First-principles data

| Formula | Space group | System | Method | Remark | E_surf [J/m2] |
|---|---|---|---|---|---|
| intermetallic HfIn₂ (0 1 0) surface | Cmmm, orthorhombic | 13.5 Å film | AM05 | doubtful: it includes the strain energy of another functional's geometry | 1.32 |
| ordered Hf₀.₂Zr₀.₈C (1 1 0) surface | I4/mmm, tetragonal | 9.3 Å film | r2SCAN+SOC | doubtful: it includes the strain energy of another functional's geometry | 1.77 |
| intermetallic Ba₂Zn (1 1 0) surface | I4/mmm, tetragonal | 8.6 Å film | r2SCAN meta-GGA | - | 0.40 |
| intermetallic Ba₅AgZn₄ (1 1 0) surface | P4/mmm, tetragonal | 8.5 Å film | DFT (PBEsol) | - | 0.51 |
| BaSr2Zn | P4/mmm | (110) surface, 8.4 Å film | r2SCAN+SOC | doubtful: it includes the strain energy of another functional's geometry | 0.40 |
| intermetallic FeIr₈ (1 1 0) surface | I4/mmm, tetragonal | 11.4 Å film | DFT (PBEsol) | - | 3.23 |
| HgZn₂SSe₂ (0 1 0) surface | Cm, monoclinic | 8.0 Å film | SCAN+rVV10 | doubtful: it includes the strain energy of another functional's geometry | 0.42 |
| Ti4VPd3 | P4/mmm | (110) surface, 10.2 Å film | GAM | doubtful: it includes the strain energy of another functional's geometry | 1.98 |
| intermetallic Mg₂Au₂Ag (1 0 0) surface | P4/mbm, tetragonal | 11.2 Å film | SevenNet-0 (machine-learned potential) | - | 0.86 |
| intermetallic NbRh (0 1 0) surface | P2₁/m, monoclinic | 11.4 Å film | DFT-LDA | doubtful: it includes the strain energy of another functional's geometry | 2.64 |
| cadmium tin sulfide Cd₄SnS₅ | I4/mmm, tetragonal | (0 0 1)-oriented surface, 13.6 Å film | HSE06 hybrid DFT | doubtful: it includes the strain energy of another functional's geometry | 0.36 |
| Zr6CN2 | P-31m | (10-10) surface, 19.6 Å film | r2SCAN meta-GGA | - | 1.99 |
| intermetallic Pd₃CuZn (0 0 1) surface | Cmcm, orthorhombic | 8.1 Å film | r2SCAN+SOC | doubtful: it includes the strain energy of another functional's geometry | 1.61 |
| Mn3Ni2 | P4/mmm | (101) surface, 10.8 Å film | AM05 | doubtful: it includes the strain energy of another functional's geometry | 2.50 |
| SrNbNO₂ (1 0 0) surface | I4cm, tetragonal | 8.3 Å film | HSE06 hybrid DFT | - | 1.24 |
| SrIr2CuGa4 | R-3m | (11-20) surface, 10.6 Å film | r2SCAN meta-GGA | - | 1.07 |